Crystal  Space group  Case  Theory  Remark  Result
Cs2NaInH6  Fm-3m  at 3 GPa  GW (G0W0 from HSE06)  -  calculated lowest direct bandgap 4.076 eV
cobalt bismuth oxide CoBi$_2$O$_6$  P-31m, #162  -  HSE06 hybrid DFT  -  wavenumber of the lowest-lying optical phonon at the Brillouin zone centre (negative if imaginary) 50.68 1/cm
cadmium aluminum bismuth oxide Cd$_2$AlBiO$_6$  R3, #146  -  HSE06 hybrid DFT  -  calculated E$_{gap}$ 2.0 eV
Cd-La-In compound Cd$_2$La$_3$In  P4/mmm, #123  -  r2SCAN meta-GGA  -  heat of formation -0.5 eV atom⁻¹
Ti-Ir-Cu-In compound Ti$_3$IrCuIn$_3$  P-6, #174  -  r2SCAN meta-GGA  -  average volume per atom 18 Å^3/atom
tantalum titanium carbide TaTi$_3$C$_4$  Cmmm, #65  -  DFT (PBEsol)  -  room-temperature resistivity 14 micro-ohm cm
V-Ni compound VNi$_5$  Cmmm, #65  -  DFT-LDA  -  density of electronic states g(E) within roughly 0.4 eV on either side of the Fermi level 1.130 states/eV per atom
La-Sc-Ni-Cu compound LaScNiCu  Amm2, #38  -  SCAN  doubtful  mean Fermi velocity ⟨v$_F$⟩ 3.237 10⁵ m/s
zirconium titanium carbide ZrTi$_2$C  Cmmm, #65  -  r2SCAN meta-GGA  -  theoretical density 5.184 g/cm^3; average nearest-neighbor distance ⟨d$_{NN}$⟩ 2.158 Å; a 4.705 Å; cell parameter along the b axis 8.760 Å; unit-cell parameter c 3.093 Å; average nearest-neighbor distance at the 6-coordinate C site 2.179 Å
TaMo2C  P63/mmc  -  optB88-vdW  -  calculated E$_{gap}$ 0.0 eV
calcium nickel copper silicide CaNiCuSi$_2$  I-4m2, #119  -  HSE06 hybrid DFT  -  elastic constant C$_{33}$ 178.8 GPa; elastic constant C$_{44}$ 62.19 GPa; ν$_H$ 0.267; polycrystalline longitudinal sound velocity 6.292 km s⁻¹; speed of sound (shear waves, polycrystal) 3.548 km s⁻¹; Debye characteristic temperature from elastic data 469.3 K
NbRb$_2$SeBr$_3$Cl$_2$  Fmm2, #42  -  r²SCAN+D3(BJ)-ATM  -  average high-frequency dielectric constant 3.625; static refractive index n(0) averaged over directions 1.904
molybdenum bromide MoBr$_3$  C2/m, #12  constrained to the MoCl$_3$ lattice  vdW-DF-cx  -  total magnetic moment per atom 0.0 μ_B/atom
WAu3  P63/mmc  -  PET-OMat-S (machine-learned potential)  -  average volume per atom 17 Å^3/atom
BiYK$_2$Se$_3$S  Pm, #6  -  PET-OMat-S (machine-learned potential)  -  speed of sound (shear waves, polycrystal) 2.203 km s⁻¹; Debye characteristic temperature from elastic data 235.0 K
Au-Ag-Ni-In compound Au$_2$AgNiIn$_2$  C2, #5  (010) biaxial strain, ε$_∥$ = +3%, ε$_⊥$ = 0  DFT-LDA  -  calculated E$_{gap}$ 0.0 eV
hafnium niobium platinum sulfide HfNbPtS$_6$  P3m1, #156  constrained to the HfTiPtS$_6$ lattice  rVV10  -  density of electronic states g(E) within roughly 0.2 eV on either side of the Fermi level 0.307 states/eV per atom
In$_2$BiSbTe$_6$  Pm, #6  biaxially strained by -1.5% in the (001) plane  DFT-LDA  -  density of electronic states g(E) within roughly 0.2 eV on either side of the Fermi level 0.101 states/eV per atom
TaWTi2C4  Pmm2  -  DFT (PBEsol)  -  density of electronic states g(E) within roughly 0.2 eV on either side of the Fermi level 0.815 states/eV per atom; G$_{VRH}$ 101.2 GPa; VRH Young's modulus 270.2 GPa; ν$_H$ 0.335; polycrystalline longitudinal sound velocity 6.432 km s⁻¹; speed of sound (shear waves, polycrystal) 3.201 km s⁻¹
rubidium mercury indium fluoride RbHgInF$_6$  P312, #149  -  r2SCAN meta-GGA  without LO-TO splitting  ω$_{max}$(Γ) 470 1/cm
Zr-Hf-Mo compound ZrHfMo  I4mm, #107  -  r2SCAN meta-GGA  -  ρλ figure of merit for basal-plane transport 6.548 10⁻¹⁶ Ω m²; ρλ along the c-axis 10.41 10⁻¹⁶ Ω m²
Al-Zn compound AlZn  Cm, #8  -  DFT (PBEsol)  -  density of electronic states g(E) within roughly 0.2 eV on either side of the Fermi level 0.314 states/eV per atom; polarization-averaged intraband plasma energy 10.30 eV; product of resistivity and electron mean free path, averaged over directions 6.950 10⁻¹⁶ Ω m²
Pd5Al7  I4mm  -  DFT (PBEsol)  -  wavenumber of the lowest-lying optical phonon at the Brillouin zone centre (negative if imaginary) 108.5 1/cm
NbScCaBaO$_6$  F-43m, #216  -  r2SCAN meta-GGA  -  theoretical density 5.087 g/cm^3; average nearest-neighbor distance ⟨d$_{NN}$⟩ 2.171 Å; a 8.128 Å; average distance from Ba to its 12 nearest neighbors 2.874 Å; average distance from Ca to its 12 nearest neighbors 2.874 Å